According to optB88-vdW//rev-vdW-DF2, the reaction H2* → 2 H* on Mo(321) precovered with 6.3 I per nm² (1.11 nm² cell) (remark: not checked against measurements; an adsorbed state may be short-lived) has an energy change of the surface reaction, each species adsorbed on its own of -1.04 eV.
According to DFT (r2SCAN), F on O's site next to Zr on Sc's site in cubic Sc2O3 (space group Ia-3) (charge 0, on the Sc site with 6 O at 2.08 to 2.16 Å) has a ⟨q_Bader⟩ over 2 O atoms at 3.1 Å from the defect centre of -1.38 e, a Bader partial charge q on one oxygen atom lying 3.3 Å from the defect center of -1.38 e, a Bader partial charge q on one oxygen atom lying 3.4 Å from the defect center of -1.39 e, a Bader partial charge q on one oxygen atom lying 3.5 Å from the defect center of -1.38 e, a Bader partial charge q on one oxygen atom lying 4.2 Å from the defect center of -1.38 e and a Bader partial charge q on one scandium atom lying 4.2 Å from the defect center of 1.97 e.
According to DFT (r2SCAN), a Zn atom (bonded to 4 O at 1.92 to 2.05 Å) in amorphous In-Zn oxide (In:Zn = 1:2) (defect-free, quenched sample 6) (remark: such values missed their lab check; a learned potential made the glass; the sign means little, as η is near 1) has a C_Q (e²qQ/h) of ⁶⁷Zn of 15.9 MHz and an asymmetry parameter of the nuclear quadrupole interaction of 0.99.
At the HISS level, In on Hf's site near the interface of amorphous HfO2 on amorphous InGaZn4O7 (2.6 Å into the amorphous HfO2 from interface 1, at a site bonded to 7 O) (remark: one site in one model; a metastable level in HSE06; includes a wider rearrangement of the stack; the same calculation in HSE06 missed its lab check) shows a (0/-1) charge transition level above the a-InGaZn4O7 VBM of 1.82 eV.
At the r2SCAN molecular dynamics level, a recoiling W atom in WS2 (2H polytype, bonded to 6 S, 150-atom cell at 0 K, at r2SCAN+rVV10's lattice, kicked about 3° off [0001], 48° from pointing at a bonded neighbour, on a line that passes 0.2 Å from the S atom 4.7 Å ahead) (remark: not checked against measurements; run without spin, though a magnetic state lies lower) shows an E_stored (relaxed defects, E_PKA = 15.7 eV) of 8.28 eV.
At the r2SCAN with HSE06 band edges level, interstitial Li in Zn4SeS3 (space group P-43m) (an ordered alloy) (remark: a lower state may be missing) shows a most positive stable charge state of 1 e and a lowest thermodynamically stable charge state of 0.00 e.
According to hybrid DFT (HSE06), interstitial C near the interface between nitrided SiO2 and the polar faces of 4H-SiC (0.6 Å into the amorphous SiO2 from interface 2, the C face, (000-1), of 4H-SiC against nitrided SiO2, bonded to 2 C at charge +2, bonded to 1 C + 3 Si at charge -2) (remark: one site in one model; includes a wider rearrangement of the stack; its rebonding leaves an atom further out short of a bond; the defect moves or rebonds away from this site; not converged with the cell's size; this method missed its lab check) has an ε_vert(+1 → 0) − E_VBM of 4H-SiC of 2.03 eV, a Franck-Condon shift in the final state of the +1 → 0 charge transition of 0.67 eV, an ε_vert(0 → +1) − E_VBM of 4H-SiC of 0.67 eV, a Franck-Condon shift in the final state of the 0 → +1 charge transition of 0.69 eV and a ΔQ (+1/0) of 2.0 amu^½ Å.
According to r2SCAN+rVV10//rev-vdW-DF2, the reaction Ru(chd)(CO)3* + O* → Ru(cyclo[CH2CHCHCHCHCH])(CO)3* + OH* on Ru(10-15) (chd: 1,3-cyclohexadiene) (remark: this method puts whole depositions too far uphill; an adsorbate's ring lies on the surface, and has nearly left its metal) has an energy change of the surface reaction, each species adsorbed on its own of -0.52 eV.
At the ωB97M-V/SMD//B3LYP-D4 level, the aqueous cleavage of the Si-O bond of Si(OH)3-OAs(OH)2 (a cluster model of arsenic-doped oxide) by H3PO4 with H3O⁺ (with 3 extra waters treated explicitly, 1 mol L⁻¹ preassembled etchant, via an associative path other than the lowest path identified) (remark: this method missed its lab check; a structure keeps a stray imaginary mode) shows a Δ‡G at 25 °C (greatest increase from the reactants or any preceding local minimum) of 60.6 kJ mol⁻¹.
According to HISS, interstitial O in amorphous In-Ga-Zn-O with an In:Ga:Zn atomic ratio of 5:1:6 (remark: a learned potential made the glass; not checked against measurements; it may sooner change its charge at some sites; a lower hop is often missed) has a standard deviation over sites of the lowest single-hop barrier (charge -2, the spare oxide ion moves on) of 0.42 eV.
According to ωB97X-D3(BJ), the gas-phase abstraction Mo((CH3)3CN)2Cl2 + H → Mo(CH3C(CH2)(CH3)N)((CH3)3CN)Cl2 + H2 has a length of the new H-H bond in the second product of 0.76 Å and a Mayer bond order of the new H-H bond in the second product of 1.00.
According to B2GP-PLYP-D3(BJ)//ωB97X-D3(BJ), gaseous Mn(NH2)(CO)3⁺ (sextet, cation of: amidotricarbonylmanganese) (remark: a ground state's spin is unsure) has an electronic energy of the quartet relative to the sextet of 0.51 eV.
According to DFT (r2SCAN), a Ga atom (bonded to 5 O; 2.06 Å from the defect) at an O vacancy with one H 4.4 Å away (charge +1; as H on metal; the missing O was bonded to 1 In and 2 Ga; the metals nearest to the vacant site are Ga at 2.1 Å, Ga at 2.5 Å, In at 2.7 Å, In at 3.1 Å and Ga at 3.2 Å) in amorphous In-Ga oxide (In:Ga = 2:1) (remark: not checked against measurements; a learned potential made the glass; without the cell's charged background, about 0.2 eV higher per unit of positive charge; with the core hole its sign may differ) has a Ga 1s binding energy shift without final-state effects, relative to the Ga average in the defect-free film of 0.06 eV and a Ga 1s BE shift (initial state only, same atom, defective minus pristine) of 0.20 eV.
According to transition-state theory on PBE0-D3(BJ), the gas-phase reaction Rh(Me-amd)3 + NH3 → Rh(NH2)(Me-amd)2 + HMe-amd (Me-amd: N,N'-dimethylacetamidinato) (remark: not checked against measurements; the saddle lies below the separated products; the reactants first form a complex; the barrier from the reactants' complex may be much higher) has a base-10 logarithm of the per-molecule reaction rate in s⁻¹ at 300 °C and p(co-reactant) = 100 Pa of -1.8 and a base-10 logarithm of the per-molecule reaction rate in s⁻¹ at 400 °C and p(co-reactant) = 100 Pa of -0.1.
At the CCSD(T)//ωB97X-D3(BJ) level, the gas-phase dissociative electron attachment e⁻ + TiF3(NMe2) → TiF2(NMe2) + F⁻ (remark: not checked against measurements; some of this molecule's thresholds have a large triples correction) shows a 0 K thermochemical threshold energy of 2.60 eV.
At the LC-ωPBE level, Si dangling bond (Ge, O, Si back bonds) near the interface in HfO2/SiO2/Si0.5Ge0.5(001) strained to match Si (0.7 Å into the Si0.5Ge0.5 from interface 1, the upper (001) face of Si0.5Ge0.5 against SiO2, total charge 0, reaction: Si• + NH3 → Si-NH2 + H) (remark: one path at one site in one model; the released atom ends up bonded, not free; not checked against measurements) shows a final-state energy relative to the isolated neutral dangling bond and gas-phase NH3 of -0.33 eV.